First-principles data

Calculations on BaCo3O4 (Pmm2) with r2SCAN+U yield a calculated direct gap Eg^dir of 1.76 eV.
With r2SCANh, we obtain for Mg₂CsSe₂Br (#26) a calculated direct gap Eg^dir of 3.85 eV and a crystallographic density Dx of 3.67 g/cc.
Calculations on PdSCl (#12) with DFT-HSE06 yield a calculated direct gap Eg^dir of 2.20 eV.
With DFT-PBE, we obtain for La₂O₂Te (#139) a calculated direct gap Eg^dir of 2.16 eV.